At the r2SCAN level, tetragonal GeGa$_{2}$S$_{4}$ in I-4m2 shows a ΔE$_{f}$ of -0.38 eV atom⁻¹.

At the WC level, rhombohedral NbTa$_{2}$B$_{6}$ in R-3m (remark: doubtful: it includes the strain energy of another functional's geometry) shows a ΔE$_{f}$ of -0.77 eV atom⁻¹.

At the LDA level, rhombohedral CaB$_{2}$GeO$_{6}$ in R-3 (remark: doubtful: it includes the strain energy of another functional's geometry) shows a ΔE$_{f}$ of -2.73 eV atom⁻¹.

At the r2SCAN level, orthorhombic PbPt$_{2}$Sc in Cmcm shows a ΔE$_{f}$ of -0.86 eV atom⁻¹.

According to r2SCAN, Na2ScSbSe2S2 in P2/m, No. 10 has a ΔE$_{f}$ of -1.33 eV atom⁻¹.

According to MACE-MPA-0 (machine-learned potential), rhombohedral Cu$_{2}$Pd$_{3}$ in R-3m has a ΔE$_{f}$ of -0.04 eV atom⁻¹.

According to r2SCAN, orthorhombic Rh$_{5}$Mn in Cmmm has a ΔE$_{f}$ of -0.15 eV atom⁻¹.

At the PET-OMAD-S (machine-learned potential) level, monoclinic Zn$_{4}$PbS$_{2}$Te$_{3}$ in Cm shows a ΔE$_{f}$ of -0.44 eV atom⁻¹.

At the HSE06 level, Mn2Co2Ni3 in Cmmm (remark: not the ground state; doubtful: it includes the strain energy of another functional's geometry) shows a ΔE$_{f}$ of -0.06 eV atom⁻¹.

At the SevenNet-0 (machine-learned potential) level, RePt3 in P63/mmc shows a ΔE$_{f}$ of -0.10 eV atom⁻¹.

According to SevenNet-0 (machine-learned potential), ScAuGa in P-62m has a ΔE$_{f}$ of -0.76 eV atom⁻¹.

At the PET-OMat-S (machine-learned potential) level, tetragonal TlFe$_{7}$N$_{2}$ in P4/mmm shows a ΔE$_{f}$ of 0.03 eV atom⁻¹.

At the r2SCAN+rVV10 level, rhombohedral Ni$_{2}$Co$_{2}$RuSi$_{10}$ in R3m (remark: doubtful: it includes the strain energy of another functional's geometry) shows a ΔE$_{f}$ of -0.39 eV atom⁻¹.

According to PBEsol, cubic RuCs$_{2}$F$_{6}$ in Fm-3m has a ΔE$_{f}$ of -2.36 eV atom⁻¹.

According to PET-OMat-S (machine-learned potential), trigonal AlIn$_{2}$P$_{2}$Sb in P-3m1 has a ΔE$_{f}$ of -0.08 eV atom⁻¹.

At the WC level, orthorhombic MgPb$_{2}$Se$_{3}$ in Immm (remark: doubtful: it includes the strain energy of another functional's geometry) shows a ΔE$_{f}$ of -0.82 eV atom⁻¹.

At the HSE06 level, monoclinic ScLa$_{5}$P$_{6}$ in C2/m (remark: doubtful: it includes the strain energy of another functional's geometry) shows a ΔE$_{f}$ of -1.72 eV atom⁻¹.

According to LAK, orthorhombic Al$_{6}$CuIr$_{2}$Pt$_{3}$ in Cmmm (remark: doubtful: it includes the strain energy of another functional's geometry) has a ΔE$_{f}$ of -0.87 eV atom⁻¹.

At the SevenNet-l3i5 (machine-learned potential) level, WCoSi in F-43m shows a ΔE$_{f}$ of -0.27 eV atom⁻¹.

According to r2SCAN+D3(BJ), trigonal Mo$_{2}$SnS$_{8}$ in P-3m1 has a ΔE$_{f}$ of -0.23 eV atom⁻¹.

According to MACE-MPA-0 (machine-learned potential), cubic In$_{4}$LaCa in F-43m has a ΔE$_{f}$ of -0.41 eV atom⁻¹.

According to r2SCAN, monoclinic Cr$_{2}$AlNaO$_{8}$ in C2/m has a ΔE$_{f}$ of -2.14 eV atom⁻¹.

According to r2SCAN, Cu2O in P42/mnm has a ΔE$_{f}$ of -0.28 eV atom⁻¹. Measurements on Cu2O (cuprite, Pn-3m) find a formation enthalpy of -170.7 kJ/mol (298.15 K).

At the r2SCAN level, monoclinic Sn$_{4}$PbS$_{5}$ in C2/m shows a ΔE$_{f}$ of -0.45 eV atom⁻¹.